When a free pair of neutral nitrogen and tin atoms (lowest-lying state found, measured from the free-atom dissociation limit) is calculated with scalar-relativistic PBE0 (remark: not checked against measurements), the two-body interaction energy at 1.6 Å separation is -0.961 eV and the two-body interaction energy at 1.8 Å separation is -2.493 eV. We ran scalar-relativistic CCSD(T) on a free pair of neutral argon and copper atoms (lowest-lying state found, measured from the free-atom dissociation limit) (remark: not checked against measurements) and found that its two-body interaction energy at 0.2 Å separation is 9825.3 eV, its two-body interaction energy at 0.25 Å separation is 6102.2 eV, its two-body interaction energy at 0.3 Å separation is 3928.4 eV, its two-body interaction energy at 0.35 Å separation is 2637.3 eV, its two-body interaction energy at 0.4 Å separation is 1849.9 eV and its two-body interaction energy at 0.45 Å separation is 1349.2 eV. When a free pair of neutral manganese and palladium atoms (lowest-lying state found, measured from the free-atom dissociation limit) is calculated with scalar-relativistic CCSD(T) (remark: not checked against measurements), the two-body interaction energy at 0.3 Å separation is 7496.4 eV, the two-body interaction energy at 0.35 Å separation is 5034.7 eV, the two-body interaction energy at 0.4 Å separation is 3506.2 eV, the two-body interaction energy at 0.45 Å separation is 2512.0 eV, the two-body interaction energy at 0.5 Å separation is 1850.2 eV and the two-body interaction energy at 0.6 Å separation is 1012.6 eV. When a free pair of neutral tungsten and bismuth atoms (lowest-lying state found, measured from the free-atom dissociation limit) is calculated with scalar-relativistic MP2 (remark: not checked against measurements; lacks spin-orbit coupling, which matters here), the two-body interaction energy at 2.2 Å separation is -0.618 eV and the two-body interaction energy at 2.4 Å separation is -1.723 eV. When a free pair of neutral silicon and bismuth atoms (lowest-lying state found, measured from the free-atom dissociation limit) is calculated with scalar-relativistic MP2 (remark: not checked against measurements; lacks spin-orbit coupling, which matters here), the two-body interaction energy at 1.6 Å separation is 10.67 eV, the two-body interaction energy at 1.8 Å separation is 2.609 eV, the two-body interaction energy at 2 Å separation is -0.962 eV and the two-body interaction energy at 2.2 Å separation is -2.287 eV. When a free pair of neutral cobalt and germanium atoms (lowest-lying state found, measured from the free-atom dissociation limit) is calculated with scalar-relativistic LDA (remark: not checked against measurements), the two-body interaction energy at 0.25 Å separation is 8987.6 eV, the two-body interaction energy at 0.3 Å separation is 5853.3 eV, the two-body interaction energy at 0.35 Å separation is 3997.0 eV, the two-body interaction energy at 0.4 Å separation is 2687.3 eV, the two-body interaction energy at 0.45 Å separation is 1858.2 eV and the two-body interaction energy at 0.5 Å separation is 1326.8 eV. We ran scalar-relativistic r²SCAN on a free pair of neutral rubidium and molybdenum atoms (lowest-lying state found, measured from the free-atom dissociation limit) (remark: not checked against measurements) and found that its two-body interaction energy at 1.4 Å separation is 38.70 eV, its two-body interaction energy at 1.5 Å separation is 26.32 eV, its two-body interaction energy at 1.6 Å separation is 18.03 eV, its two-body interaction energy at 1.8 Å separation is 8.597 eV, its two-body interaction energy at 2 Å separation is 4.290 eV and its two-body interaction energy at 2.2 Å separation is 2.165 eV. When an isolated pair of neutral Mg and Ga atoms (lowest electronic state found, relative to the separate atoms) is calculated with scalar-relativistic MP2 (remark: not checked against measurements), the two-body interaction energy at 0.5 Å separation is 742.1 eV, the two-body interaction energy at 0.6 Å separation is 435.3 eV, the two-body interaction energy at 0.7 Å separation is 264.4 eV, the two-body interaction energy at 0.8 Å separation is 157.2 eV, the two-body interaction energy at 0.9 Å separation is 95.41 eV and the two-body interaction energy at 1 Å separation is 60.17 eV. When a free pair of neutral cesium and gold atoms (lowest-lying state found, measured from the free-atom dissociation limit) is calculated with scalar-relativistic ωB97M-V (remark: not checked against measurements), the two-body interaction energy at 0.9 Å separation is 568.6 eV, the two-body interaction energy at 1 Å separation is 358.0 eV, the two-body interaction energy at 1.1 Å separation is 227.0 eV, the two-body interaction energy at 1.2 Å separation is 145.5 eV, the two-body interaction energy at 1.3 Å separation is 94.22 eV and the two-body interaction energy at 1.4 Å separation is 61.47 eV. When an isolated pair of neutral Sn and W atoms (lowest electronic state found, relative to the separate atoms) is calculated with scalar-relativistic LDA (remark: not checked against measurements; lacks spin-orbit coupling, which matters here), the two-body interaction energy at 1.1 Å separation is 178.6 eV, the two-body interaction energy at 1.2 Å separation is 116.4 eV, the two-body interaction energy at 1.3 Å separation is 75.94 eV, the two-body interaction energy at 1.4 Å separation is 49.32 eV, the two-body interaction energy at 1.5 Å separation is 31.49 eV and the two-body interaction energy at 1.6 Å separation is 19.73 eV. We ran scalar-relativistic CCSD(T) on an isolated pair of neutral Ag and Cs atoms (lowest electronic state found, relative to the separate atoms) (remark: not checked against measurements) and found that its two-body interaction energy at 0.45 Å separation is 4757.2 eV, its two-body interaction energy at 0.5 Å separation is 3526.4 eV, its two-body interaction energy at 0.6 Å separation is 1993.4 eV, its two-body interaction energy at 0.7 Å separation is 1165.7 eV, its two-body interaction energy at 0.8 Å separation is 728.4 eV and its two-body interaction energy at 0.9 Å separation is 463.8 eV. We ran scalar-relativistic CCSD(T) on a free pair of neutral krypton and cesium atoms (lowest-lying state found, measured from the free-atom dissociation limit) (remark: not checked against measurements) and found that its two-body interaction energy at 0.4 Å separation is 5376.5 eV, its two-body interaction energy at 0.45 Å separation is 3824.5 eV, its two-body interaction energy at 0.5 Å separation is 2823.9 eV, its two-body interaction energy at 0.6 Å separation is 1652.2 eV, its two-body interaction energy at 0.7 Å separation is 996.8 eV and its two-body interaction energy at 0.8 Å separation is 611.0 eV. We ran scalar-relativistic ωB97M-V on a free pair of neutral aluminum and silicon atoms (lowest-lying state found, measured from the free-atom dissociation limit) (remark: not checked against measurements) and found that its two-body interaction energy at 1.5 Å separation is 7.409 eV, its two-body interaction energy at 1.6 Å separation is 4.332 eV, its two-body interaction energy at 1.8 Å separation is 0.648 eV, its two-body interaction energy at 2 Å separation is -1.328 eV and its two-body interaction energy at 2.2 Å separation is -2.220 eV. When a free pair of neutral lithium and rhenium atoms (lowest-lying state found, measured from the free-atom dissociation limit) is calculated with scalar-relativistic CCSD(T) (remark: not checked against measurements; lacks spin-orbit coupling, which matters here), the two-body interaction energy at 0.7 Å separation is 122.6 eV, the two-body interaction energy at 0.8 Å separation is 74.97 eV, the two-body interaction energy at 0.9 Å separation is 46.41 eV, the two-body interaction energy at 1 Å separation is 29.02 eV, the two-body interaction energy at 1.1 Å separation is 18.50 eV and the two-body interaction energy at 1.2 Å separation is 12.19 eV. When a free pair of neutral helium and bismuth atoms (lowest-lying state found, measured from the free-atom dissociation limit) is calculated with scalar-relativistic ωB97M-V (remark: not checked against measurements; lacks spin-orbit coupling, which matters here), the two-body interaction energy at 0.6 Å separation is 176.4 eV, the two-body interaction energy at 0.7 Å separation is 109.7 eV, the two-body interaction energy at 0.8 Å separation is 70.04 eV, the two-body interaction energy at 0.9 Å separation is 45.22 eV, the two-body interaction energy at 1 Å separation is 29.46 eV and the two-body interaction energy at 1.1 Å separation is 19.40 eV. We ran scalar-relativistic r²SCAN on a free pair of neutral chromium and antimony atoms (lowest-lying state found, measured from the free-atom dissociation limit) (remark: not checked against measurements) and found that its two-body interaction energy at 2.2 Å separation is -1.014 eV and its two-body interaction energy at 2.4 Å separation is -1.595 eV. We ran scalar-relativistic ωB97M-V on a free pair of neutral nitrogen and phosphorus atoms (lowest-lying state found, measured from the free-atom dissociation limit) (remark: not checked against measurements) and found that its two-body interaction energy at 0.1 Å separation is 7978.4 eV, its two-body interaction energy at 0.125 Å separation is 5607.9 eV, its two-body interaction energy at 0.15 Å separation is 4151.7 eV, its two-body interaction energy at 0.2 Å separation is 2515.5 eV, its two-body interaction energy at 0.25 Å separation is 1631.4 eV and its two-body interaction energy at 0.3 Å separation is 1093.2 eV. When an isolated pair of neutral Pd and Ba atoms (lowest electronic state found, relative to the separate atoms) is calculated with scalar-relativistic MP2 (remark: not checked against measurements), the two-body interaction energy at 1.3 Å separation is 66.09 eV, the two-body interaction energy at 1.4 Å separation is 40.89 eV, the two-body interaction energy at 1.5 Å separation is 24.74 eV, the two-body interaction energy at 1.6 Å separation is 14.28 eV, the two-body interaction energy at 1.8 Å separation is 3.204 eV and the two-body interaction energy at 2 Å separation is -1.109 eV. When a free pair of neutral selenium and niobium atoms (lowest-lying state found, measured from the free-atom dissociation limit) is calculated with scalar-relativistic ωB97M-V (remark: not checked against measurements), the two-body interaction energy at 0.3 Å separation is 8803.2 eV, the two-body interaction energy at 0.35 Å separation is 5905.1 eV, the two-body interaction energy at 0.4 Å separation is 4094.9 eV, the two-body interaction energy at 0.45 Å separation is 2962.3 eV, the two-body interaction energy at 0.5 Å separation is 2175.0 eV and the two-body interaction energy at 0.6 Å separation is 1151.2 eV. When a free pair of neutral krypton and molybdenum atoms (lowest-lying state found, measured from the free-atom dissociation limit) is calculated with scalar-relativistic Hartree-Fock (remark: not checked against measurements), the two-body interaction energy at 3.5 Å separation is 0.146 eV. When an isolated pair of neutral O and Zr atoms (lowest electronic state found, relative to the separate atoms) is calculated with scalar-relativistic PBE0 (remark: not checked against measurements), the two-body interaction energy at 0.45 Å separation is 896.5 eV, the two-body interaction energy at 0.5 Å separation is 667.3 eV, the two-body interaction energy at 0.6 Å separation is 382.8 eV, the two-body interaction energy at 0.7 Å separation is 217.7 eV, the two-body interaction energy at 0.8 Å separation is 121.6 eV and the two-body interaction energy at 0.9 Å separation is 66.93 eV. When a free pair of neutral sodium and thallium atoms (lowest-lying state found, measured from the free-atom dissociation limit) is calculated with scalar-relativistic LDA (remark: not checked against measurements), the two-body interaction energy at 0.25 Å separation is 8488.4 eV, the two-body interaction energy at 0.3 Å separation is 5452.6 eV, the two-body interaction energy at 0.35 Å separation is 3680.6 eV, the two-body interaction energy at 0.4 Å separation is 2579.7 eV, the two-body interaction energy at 0.45 Å separation is 1851.9 eV and the two-body interaction energy at 0.5 Å separation is 1350.6 eV. We ran scalar-relativistic PBE0 on a free pair of neutral arsenic and strontium atoms (lowest-lying state found, measured from the free-atom dissociation limit) (remark: not checked against measurements) and found that its two-body interaction energy at 0.3 Å separation is 8046.5 eV, its two-body interaction energy at 0.35 Å separation is 5432.8 eV, its two-body interaction energy at 0.4 Å separation is 3776.3 eV, its two-body interaction energy at 0.45 Å separation is 2694.7 eV, its two-body interaction energy at 0.5 Å separation is 1991.4 eV and its two-body interaction energy at 0.6 Å separation is 1103.5 eV. When a free pair of neutral arsenic and osmium atoms (lowest-lying state found, measured from the free-atom dissociation limit) is calculated with scalar-relativistic MP2 (remark: not checked against measurements; lacks spin-orbit coupling, which matters here), the two-body interaction energy at 1 Å separation is 193.8 eV, the two-body interaction energy at 1.1 Å separation is 121.5 eV, the two-body interaction energy at 1.2 Å separation is 75.51 eV, the two-body interaction energy at 1.3 Å separation is 46.67 eV, the two-body interaction energy at 1.4 Å separation is 27.99 eV and the two-body interaction energy at 1.5 Å separation is 15.43 eV. When a free pair of neutral silicon and nickel atoms (lowest-lying state found, measured from the free-atom dissociation limit) is calculated with scalar-relativistic PBE0 (remark: not checked against measurements), the two-body interaction energy at 0.5 Å separation is 766.5 eV, the two-body interaction energy at 0.6 Å separation is 442.0 eV, the two-body interaction energy at 0.7 Å separation is 261.5 eV, the two-body interaction energy at 0.8 Å separation is 150.2 eV, the two-body interaction energy at 0.9 Å separation is 86.65 eV and the two-body interaction energy at 1 Å separation is 51.22 eV. When an isolated pair of neutral Cs and Pt atoms (lowest electronic state found, relative to the separate atoms) is calculated with scalar-relativistic LDA (remark: not checked against measurements; lacks spin-orbit coupling, which matters here), the two-body interaction energy at 2 Å separation is -1.090 eV, the two-body interaction energy at 2.2 Å separation is -3.078 eV and the two-body interaction energy at 2.4 Å separation is -3.575 eV. We ran scalar-relativistic r²SCAN on a free pair of neutral xenon and gold atoms (lowest-lying state found, measured from the free-atom dissociation limit) (remark: not checked against measurements) and found that its two-body interaction energy at 2.6 Å separation is 0.019 eV and its two-body interaction energy at 2.8 Å separation is -0.113 eV. We ran scalar-relativistic LDA on an isolated pair of neutral He and Tl atoms (lowest electronic state found, relative to the separate atoms) (remark: not checked against measurements) and found that its two-body interaction energy at 0.35 Å separation is 748.8 eV, its two-body interaction energy at 0.4 Å separation is 530.3 eV, its two-body interaction energy at 0.45 Å separation is 383.4 eV and its two-body interaction energy at 0.5 Å separation is 282.7 eV. When a free pair of neutral fluorine and zirconium atoms (lowest-lying state found, measured from the free-atom dissociation limit) is calculated with scalar-relativistic CCSD(T) (remark: not checked against measurements), the two-body interaction energy at 0.7 Å separation is 239.9 eV, the two-body interaction energy at 0.8 Å separation is 136.1 eV, the two-body interaction energy at 0.9 Å separation is 78.69 eV, the two-body interaction energy at 1 Å separation is 46.11 eV, the two-body interaction energy at 1.1 Å separation is 26.29 eV and the two-body interaction energy at 1.2 Å separation is 13.72 eV. We ran scalar-relativistic PBE0 on a free pair of neutral germanium and krypton atoms (lowest-lying state found, measured from the free-atom dissociation limit) (remark: not checked against measurements) and found that its two-body interaction energy at 2 Å separation is 2.852 eV, its two-body interaction energy at 2.2 Å separation is 1.230 eV, its two-body interaction energy at 2.4 Å separation is 0.467 eV, its two-body interaction energy at 2.6 Å separation is 0.124 eV and its two-body interaction energy at 2.8 Å separation is -0.015 eV. When a free pair of neutral chromium and lead atoms (lowest-lying state found, measured from the free-atom dissociation limit) is calculated with scalar-relativistic r²SCAN (remark: not checked against measurements), the two-body interaction energy at 0.7 Å separation is 785.0 eV, the two-body interaction energy at 0.8 Å separation is 467.4 eV and the two-body interaction energy at 0.9 Å separation is 292.8 eV. We ran scalar-relativistic r²SCAN on a free pair of neutral sulfur and manganese atoms (lowest-lying state found, measured from the free-atom dissociation limit) (remark: not checked against measurements) and found that its two-body interaction energy at 1.8 Å separation is -2.987 eV.